At the HSE06 hybrid DFT level, the (110) surface of MgNi2Al (Fm-3m) (4.1 Å film) (remark: doubtful: it includes the strain energy of another functional's geometry) shows a surface energy of 1.32 J/m². At the r²SCAN+SOC level, the (110) surface of Au5Cu2 (C2/c) (8.9 Å film) (remark: doubtful: it includes the strain energy of another functional's geometry) shows a surface energy of 1.09 J/m². At the optB86b-vdW level, the AcHO2 (100) surface (P2_1, no. 4) (4.2 Å film) (remark: doubtful: it includes the strain energy of another functional's geometry) shows a surface energy of 0.66 J/m². According to r2SCAN meta-GGA, the (110) surface of V3Rh2Pt (P4/mmm) (7.6 Å film) has a surface energy of 2.82 J/m². According to r²SCAN+SOC, the PtAu8Ag6 (10-11) surface (R-3, no. 148) (11.7 Å film) (remark: doubtful: it includes the strain energy of another functional's geometry) has a surface energy of 0.99 J/m². At the HISS level, the (11-20) surface of Cr2TaNbC4 (R-3m) (4.6 Å film) (remark: doubtful: it includes the strain energy of another functional's geometry) shows a surface energy of 4.18 J/m². At the r²SCAN+D3(BJ) level, the TiCu4 (100) surface (Pnma, no. 62) (4.5 Å film) shows a surface energy of 2.22 J/m². At the r²SCAN+rVV10 level, the Sc4ZnC2Bi (11-20) surface (P-6m2, no. 187) (5.0 Å film) (remark: doubtful: it includes the strain energy of another functional's geometry) shows a surface energy of 1.62 J/m². At the r²SCAN+SOC level, the Hf3Ti2In (010) surface (Cmmm, no. 65) (19.8 Å film) (remark: doubtful: it includes the strain energy of another functional's geometry) shows a surface energy of 2.15 J/m². At the HSE06 hybrid DFT level, the ScHfAu4 (010) surface (C2/m, no. 12) (5.3 Å film) (remark: doubtful: it includes the strain energy of another functional's geometry) shows a surface energy of 1.91 J/m². According to DFT (PBEsol), the BeCd4Te5 (100) surface (Imm2, no. 44) (4.4 Å film) has a surface energy of 0.24 J/m². According to r2SCAN meta-GGA, the SrNi4Sn2 (101) surface (I4/mcm, no. 140) (13.7 Å film) has a surface energy of 1.22 J/m². At the DFT (PBEsol) level, the Ti4RhAg (110) surface (P4/mmm, no. 123) (6.4 Å film) shows a surface energy of 2.20 J/m². According to SevenNet-0+D3(BJ) (machine-learned potential), the (001) surface of RbZnI3 (C2/m) (11.7 Å film) has a surface energy of 0.12 J/m². At the r2SCAN meta-GGA level, the CrCo5 (010) surface (Cm, no. 8) (7.4 Å film) (remark: doubtful: the cells may be in different spin or electronic states, so their differences needn't come from the stated change) shows a surface energy of 2.33 J/m². At the DFT (PBEsol) level, the RbClF (001) surface (I4/mmm, no. 139) (9.2 Å film) shows a surface energy of 0.17 J/m². At the BEEF-vdW level, the (010) surface of La2Fe2Al2C (C2/m) (10.5 Å film) (remark: doubtful: it includes the strain energy of another functional's geometry) shows a surface energy of 1.60 J/m². According to DFT-LDA, the LaZr8 (001) surface (I4/mmm, no. 139) (9.0 Å film) (remark: doubtful: it includes the strain energy of another functional's geometry) has a surface energy of 1.49 J/m². At the r2SCAN meta-GGA level, the La4CuZn (110) surface (P4/mmm, no. 123) (10.5 Å film) shows a surface energy of 0.78 J/m². At the PET-OMat-S (machine-learned potential) level, the (100) surface of WPd2 (Immm) (6.9 Å film) shows a surface energy of 2.33 J/m². At the r2SCAN meta-GGA level, the (11-20) surface of NaTbS2 (R-3m) (4.0 Å film) shows a surface energy of 0.78 J/m². According to BEEF-vdW, the Ca3Ag2Ge4 (010) surface (C2/m, no. 12) (8.7 Å film) (remark: doubtful: it includes the strain energy of another functional's geometry) has a surface energy of 0.74 J/m². According to DFT (PBEsol), the Ta5Rh (010) surface (Cmmm, no. 65) (6.8 Å film) has a surface energy of 3.03 J/m². At the PET-OMat-S (machine-learned potential) level, the (0001) surface of Ir (R-3m) (13.3 Å film) shows a surface energy of 2.11 J/m². According to DFT (PBEsol), the Pd5Sn (010) surface (C2/m, no. 12) (8.0 Å film) has a surface energy of 1.69 J/m². At the MS-PBEl level, the Mg2Cd3S4Se (11-20) surface (R3m, no. 160) (6.2 Å film) (remark: doubtful: it includes the strain energy of another functional's geometry) shows a surface energy of 0.41 J/m². At the PET-MAD-S 1.6 (machine-learned potential) level, the Lu2MoO6 (101) surface (I-42m, no. 121) (7.7 Å film) shows a surface energy of 0.74 J/m². At the r2SCAN meta-GGA level, the (10-10) surface of MgScS2 (R-3m) (10.4 Å film) shows a surface energy of 1.01 J/m². At the DFT (PBEsol) level, the (10-10) surface of NbCrSi (P-62m) (5.7 Å film) shows a surface energy of 3.14 J/m². At the MACE-MPA-0 (machine-learned potential) level, the Ca4PdIn (001) surface (C2/c, no. 15) (11.2 Å film) shows a surface energy of 0.56 J/m². According to HSE06 hybrid DFT, the Ag2AuVS4 (100) surface (I-42m, no. 121) (5.5 Å film) (remark: doubtful: it includes the strain energy of another functional's geometry) has a surface energy of 0.13 J/m². At the PET-OMAD-S+D3(BJ) (machine-learned potential) level, the (100) surface of HfO2 (Pmn21) (5.1 Å film) shows a surface energy of 2.44 J/m².